Computed values

| Crystal | Space group | Case | Functional | Remark | Result | expt. |
|---|---|---|---|---|---|---|
| Ca4Hf3TiO11 | Pm | - | MACE-MPA-0 (machine-learned potential) | - | formation energy from the elements -3.31 eV per atom | - |
| dizirconium silicide | I4/mmm | - | SevenNet-l3i5 (machine-learned potential) | - | formation energy from the elements -0.66 eV per atom | Zr2Si (I4/mcm): formation enthalpy = -210 kJ/mol (298 K) |
| VBr2I | Ama2 | UUDD spin arrangement | rev-vdW-DF2 | - | mean nearest-neighbour (NN) spacing 2.579 Å | - |
| HgCdSTe | R3m | biaxially strained by +2% in the (0001) plane | PBEsol | without LO-TO splitting | top zone-centre optical mode 255 1/cm | - |
| LaAu6Si2 | P4/mmm | biaxially strained by +1.6% in the (001) plane | rVV10 | - | DOS within ~0.2 eV of E_F 0.382 states/eV per atom | - |
| Zr3S2Se2Te2 | P3m1 | P3m1 ordering, 33% unlike pairs | rev-vdW-DF2 | - | volume 25.8 Å3/atom | - |
| GaNF | C2/m | - | r2SCAN+rVV10 | - | volume 18.4 Å3/atom | - |
| Lu2C2N4O | C2/c | -1.5% biaxial strain in the (001) plane | HSE06+BSE | doubtful | electron–hole binding energy of the lowest direct excitonic state 0.606 eV; index of refraction at 589 nm (excitons included) 2.246 | - |